Computed values

## ordered In0.25Ga0.75Sb(110) slab (P-43m, cubic), outermost layer Ga2Sb2, subsurface InGaSb2, from the bulk band edges
HSE results
electron affinity χ: 4.3 eV

## BaCaGaF7(010) slab (P2/c, monoclinic), outermost layer a half layer of F, subsurface 2 F, from the bulk band edges
r²SCAN results
electron affinity χ: 2.0 eV